Computed values

gas-phase ion-pair formation e⁻ + TiCl2(NMe2) → TiCl(NMe2)⁺ + Cl⁻ + e⁻ | r2SCAN-D4//ωB97X-D3(BJ) (remark: not checked against measurements) | thermodynamic threshold (T = 0 K): 8.08 eV
I atom elimination from SiHI upon gas-phase electron capture to leave the SiH⁻ anion | PBE0-D3(BJ)//ωB97X-D3(BJ) (remark: not checked against measurements) | thermodynamic threshold (T = 0 K): 1.71 eV
gas-phase reaction e + MoO2HCl → Mo(O)HCl⁺ + O + 2e with rearrangement of the fragment ion | ωB97M-V//ωB97X-D3(BJ) (remark: not checked against measurements; unsure, as CCSD(T) disagrees) | thermodynamic threshold (T = 0 K): 14.50 eV
the gas-phase dissociative electron attachment e⁻ + AlCl(NiPr2) → AlCl⁻ + NiPr2 | PBE0-D3(BJ)//ωB97X-D3(BJ) (remark: not checked against measurements) | thermodynamic threshold (T = 0 K): 1.60 eV
gas-phase dissociative ionization e⁻ + Ni(CO)2(CNMe) → Ni(CO)2⁺ + CNMe + 2 e⁻, CNMe: methyl isocyanide | r2SCAN-D4//ωB97X-D3(BJ) (remark: not checked against measurements; the double hybrid and the other functionals disagree) | thermodynamic threshold (T = 0 K): 10.16 eV
gas-phase dissociative ionization e⁻ + SnMe3Br → SnMe2Br + CH3⁺ + 2 e⁻ | CCSD(T)//ωB97X-D3(BJ) (remark: not checked against measurements) | thermodynamic threshold (T = 0 K): 12.77 eV
gas-phase dissociative ionization e⁻ + Rh(chd) → Rh⁺ + chd + 2 e⁻, chd: 1,3-cyclohexadiene | PBE0-D3(BJ)//ωB97X-D3(BJ) (remark: not checked against measurements; an atom's spin-orbit lowering may be too small) | thermodynamic threshold (T = 0 K): 9.48 eV
gas-phase dissociative electron attachment e⁻ + ZrCl2(OEt) → ZrCl(OEt)⁻ + Cl | ωB97M-V//ωB97X-D3(BJ) (remark: not checked against measurements) | thermodynamic threshold (T = 0 K): 4.30 eV